With r2SCAN, we obtain for one added atom of chlorine in CoSi2 (space group Fm-3m) (kick-out configuration on an Co site) (remark: not checked against measurements; probably only metastable against splitting into two defects) an E_f − E_f,min for Cl sites, Co-rich limit bounded by zero native defect formation energy of 0.60 eV, an E_f − E_f,min for Cl sites, Si-rich limit bounded by zero native defect formation energy of 1.33 eV and a formation energy relative to the most stable Cl site, at the midpoint of the chemical potential range of 0.86 eV.